Simulation summary

Task: estimate the PBEsol ΔSCF on r2SCAN+rVV10 geometries result for a C atom (bonded to 3 H and Al; C-Al 1.98 Å) of intact adsorbed AlMe3 on bare monoclinic HfO2(001) (coverage 0.95 per nm²) (remark: its lab check passed, but had no case like this; the surface is metastable, as it has a lower form; at best metastable, as a reacted form is lower).
Answer: core-level C 1s binding energy (from the vacuum level of the adsorbate-free surface, calibrated to one measured line) 288.60 eV

Task: estimate the optB88-vdW//rev-vdW-DF2 result for the reaction Ir(MeCp)(chd)* → Ir(chd)* + (MeCp)* on Ir(111) precovered with 5.6 NH per nm² (1.61 nm² cell, chd: 1,3-cyclohexadiene) (remark: the same calculation in rev-vdW-DF2 missed its lab check on clean surfaces' barriers; the layer has a lower arrangement that the search missed; the search may have missed a lower arrangement of the layer; the clean surface's value is doubtful; DFT didn't follow the whole path; it binds differently on the clean surface).
Answer: energy of the transition state less that on the clean surface, both relative to the gas 1.46 eV

Task: estimate the binary-encounter-Bethe (BEB) theory on Hartree-Fock orbitals with an ωB97M-V threshold result for gaseous SiF(NH2)3 (name: triaminofluorosilane) (remark: this method missed its lab check).
Answer: peak total electron-impact ionization cross section 10.8 Å²

Q: What does DFT (PBEsol) give for the band of the N-H stretch of weakly hydrogen-bonded NH bonded to two Si (3 modes per cell) at the reacting site after the step N-H* + HfCl4 → N-HfCl3* + HCl on β-Si3N4(10-10) with NH2 and NH coverages of 4.5 and 4.5 nm⁻² (1.3 nm² per periodic cell) (remark: such values missed their lab check in r2SCAN+rVV10; the product may have lower forms)?
A: The harmonic wavenumber (intensity-weighted mean) is 3364 cm-1.

Task: estimate the HSE06 hybrid DFT result for Re replacing Al (Re(Al)) in ordered In0.125Al0.875N (Cm, no. 8) (alloy with ordered site occupancy, 4b crystallographic site with 4 adjacent nitrogen atoms, 1.90 Å away on average).
Answer: emission width at 300 K (electron capture at charge +2) 0.58 eV

Q: What does BEEF-vdW on rev-vdW-DF2 geometries give for an ordered monolayer of the carboxylic acid C9H18O2 (R-COOH → RCOO* + ½ H2, R = octyl) on bare Ta(110) (remark: not checked against measurements; a small difference, which magnifies errors; at one density or more, a carboxylate has bent over, and binds through its carbon too)?
A: The reaction energy per added molecule (on going from 4.35 to 5.21 per nm², negative if favourable) is -1.6 eV.

Task: estimate the binary-encounter-Bethe (BEB) theory on G0W0 levels//ωB97X-D3(BJ) result for gaseous GeF3 (name: trifluorogermyl radical) (remark: not checked against measurements).
Answer: electron-impact ionization rate coefficient (Maxwellian electrons, kT = 2 eV) 2.7e-17 m³/s, electron-impact ionization rate coefficient (Maxwellian electrons, kT = 3 eV) 3.7e-16 m³/s, electron-impact ionization rate coefficient (Maxwellian electrons, kT = 5 eV) 3.8e-15 m³/s and electron-impact ionization rate coefficient (Maxwellian electrons, kT = 10 eV) 2.8e-14 m³/s

Q: What does HISS give for N on O's site next to interstitial F in alpha-quartz SiO2 (P3221) (net spin 0 μB at charge 0 and 1 μB at charge -1) (remark: this method missed its lab check)?
A: The transition level above valence band (0/-1) is 5.16 eV and the transition level below conduction band (0/-1) is 3.81 eV.

Q: What does HSE06 hybrid DFT give for Pt replacing Cd (Pt(Cd)) in ordered Mg0.75Cd0.25Te (P-43m, no. 215) (alloy with an ordered atomic arrangement)?
A: The distance from the Pt atom to its nearest neighbour, Te (charge +1) is 2.65 Å, the displacement of the Pt atom from the lattice site (charge +1) is 0.02 Å, the distance from the Pt atom to its nearest neighbour, Te (charge 0) is 2.65 Å, the displacement of the Pt atom from the lattice site (charge 0) is 0.26 Å, the distance from the Pt atom to its nearest neighbour, Te (charge -1) is 2.68 Å and the displacement of the Pt atom from the lattice site (charge -1) is 0.04 Å.

Task: estimate the r2SCAN molecular dynamics result for the recoil ejection of SiBr from the surface of Br-terminated Si(100)-(2×1) (one Br per dimer atom) (individual trajectory after a 17.36 eV surface-normal kick toward the vacuum on SiBr as a whole, linked to the slab by 3 Si–Si bonds, its Si located 2.10 Å below the uppermost atom, 1.18 nm² cell at 0 K).
Answer: gain in potential energy (at 9.39 fs) 0.92 eV, gain in potential energy (at 19.23 fs) 2.71 eV, gain in potential energy (at 29.38 fs) 4.45 eV, gain in potential energy (at 39.95 fs) 5.47 eV, gain in potential energy (at 52.88 fs) 6.47 eV and gain in potential energy (at 64.61 fs) 7.41 eV

Q: What does rev-vdW-DF2 give for an ordered monolayer of the phosphonic acid C12H27O3P (R-PO(OH)2 → RPO3* + H2, R = dodecyl) on bare Al(111) substrate (4.84 × 10¹⁴ molecules/cm², 1 per cell) (remark: this kind of calculation missed its lab check; such changes were mostly too negative; a thicker slab binds a little more weakly; the molecules pull a cation off the surface, and may etch it)?
A: The change in work function on coating is -1.80 eV.

Q: What does r2SCAN on HSE06 geometries give for Zn on Si's site in 3C-SiC (F-43m) (3C polytype, charge 0, spin 1, about C3v symmetry, nucleus: Si with 4 C at 1.84 to 1.90 Å, 3.74 Å from the atom with the most spin, mean of 3 alike) (remark: the isotropic part lacks core polarization)?
A: The isotropic ²⁹Si hyperfine coupling a is -1.35 MHz and the axial ²⁹Si hyperfine coupling b (A∥ = a + 2b) is -0.70 MHz.